Calculated properties

Calculations on SiClI₃ adsorbed on the Ni/Si-terminated NiSi(111) surface with detailed balance with unit sticking on r2SCAN+rVV10//rev-vdW-DF2 (remark: the same calculation in rev-vdW-DF2 missed its lab check on binding energies) yield a base-10 logarithm of the desorption rate constant in s⁻¹ at 200 °C of 9.4, a base-10 logarithm of the desorption rate constant in s⁻¹ at 300 °C of 10.7 and a base-10 logarithm of the desorption rate constant in s⁻¹ at 400 °C of 11.6.
With detailed balance with unit sticking on r2SCAN+rVV10//rev-vdW-DF2, we obtain for Al(C₂H₅)₂Cl* on γ-TiAl(110) with Al termination (remark: the same calculation in rev-vdW-DF2 missed its lab check on binding energies; some starts fell apart, so it may be short-lived; the slab's lower magnetic state isn't used) a base-10 logarithm of the desorption rate constant in s⁻¹ at 200 °C of 1.2, a base-10 logarithm of the desorption rate constant in s⁻¹ at 300 °C of 4.1 and a base-10 logarithm of the desorption rate constant in s⁻¹ at 400 °C of 6.2.
Calculations on adsorbed CH₃ on Mo(111) with detailed balance with unit sticking on optB88-vdW//rev-vdW-DF2 (remark: the same calculation in rev-vdW-DF2 missed its lab check on binding energies) yield a base-10 logarithm of the desorption rate constant in s⁻¹ at 200 °C of -8.2, a base-10 logarithm of the desorption rate constant in s⁻¹ at 300 °C of -4.0 and a base-10 logarithm of the desorption rate constant in s⁻¹ at 400 °C of -1.0.
Calculations on adsorbed CH₃CCH on Rh(211) with detailed balance with unit sticking on rev-vdW-DF2 (remark: this method missed its lab check on binding energies) yield a base-10 logarithm of the desorption rate constant in s⁻¹ at 200 °C of -14.9, a base-10 logarithm of the desorption rate constant in s⁻¹ at 300 °C of -9.2 and a base-10 logarithm of the desorption rate constant in s⁻¹ at 400 °C of -5.3.